First-principles data

ωB97M-V/C-PCM//B3LYP-D4 gives aqueous-phase scission of the germanium–silicon bond in GeH(SiH3)2-SiH3 (a molecular model for SiGe) by the HF2⁻ ion (direct reaction in 1 M etchant without forming an adduct, 3 extra explicit solvent waters) (remark: this method missed its lab check; the change with temperature is unreliable; ωB97M-V's barriers for Ge and SiGe are far above those from measured etch rates) a log10 of the Eyring rate per bond in s⁻¹ (80 °C, 1 mol/L of etchant) of -14.2. PBE0-D3(BJ)/SMD//B3LYP-D4 predicts that the aqueous oxidation of the Si-Si bond of Si(OH)3-SiH3 (a cluster model of silicon) by peracetic acid with HF (+3 explicit H2O, [preassociated etchant] = 1 M, stepwise oxidation) (remark: this method missed its lab check; the change with temperature is unreliable) has a log10 of the Eyring rate per bond in s⁻¹ (80 °C, 1 mol/L of preassociated etchant) of 1.1. ωB97M-V/C-PCM//B3LYP-D4 predicts that Ge-Si bond breaking by H3PO4(aq) in SiGe modeled as a GeH2(SiH3)-SiH3 cluster (direct reaction in 1 M etchant without forming an adduct, 3 extra explicit solvent waters) (remark: this method missed its lab check; the change with temperature is unreliable; ωB97M-V's barriers for Ge and SiGe are far above those from measured etch rates) has a log10 of the Eyring rate per bond in s⁻¹ (80 °C, 1 mol/L of etchant) of -17.4 and a log10 of the Eyring rate per bond in s⁻¹ (160 °C, 1 mol/L of etchant) of -13.6. LC-ωPBE-D3(BJ)/SMD//B3LYP-D4 predicts that aqueous-phase scission of the silicon–oxygen bond in Si(OH)2F-OSi(OH)3 (a molecular model for SiO2) by the NH2O⁻ ion (associative attack at 1 molar etchant, with 3 more water molecules included explicitly) (remark: this method missed its lab check; the change with temperature is unreliable) has a log10 of the Eyring rate per bond in s⁻¹ (80 °C, 1 mol/L of etchant) of 3.6.